crystal  system  theory  remark  result
near-interface N dangling bond with mixed back bonds (two Si, one Ga) for Si₃N₄ on polar-oriented Al₀.₂₅Ga₀.₇₅N  1.1 Å into the amorphous Si3N4 from interface 1, the metal face, (0001), of Al0.25Ga0.75N against Si3N4  HSE06 hybrid DFT  one site in one model; this method missed its lab check  Franck–Condon (vertical) charge transition level, 0 → -1, above the Al₀.₂₅Ga₀.₇₅N valence band edge 2.73 eV; E(q = -1, geometry of q = 0) − E(q = -1, relaxed geometry) 0.99 eV; Franck–Condon (vertical) charge transition level, -1 → 0, above the Al₀.₂₅Ga₀.₇₅N valence band edge 0.88 eV; E(q = 0, geometry of q = -1) − E(q = 0, relaxed geometry) 0.86 eV; mass-weighted structural difference between the equilibrium geometries in charge states 0 and -1 1.8 amu^½ Å
interstitial H near the interface of Al2O3 on Al0.25Ga0.75N(0001)  4.6 Å into the Al0.25Ga0.75N from interface 1, the Ga face, (0001), of Al0.25Ga0.75N against Al2O3, bonded to 1 N at charge +1, bonded to 1 Al + 2 Ga at charge -1  HSE06 hybrid DFT  one site in one model; one charge is only metastable; the H stays a proton, with its electrons on the stack's own atoms; this method missed its lab check; includes rebonding  Franck–Condon (vertical) charge transition level, 0 → +1, above the Al₀.₂₅Ga₀.₇₅N valence band edge 2.62 eV; E(q = +1, geometry of q = 0) − E(q = +1, relaxed geometry) 1.17 eV; mass-weighted structural difference between the equilibrium geometries in charge states +1 and 0 3.3 amu^½ Å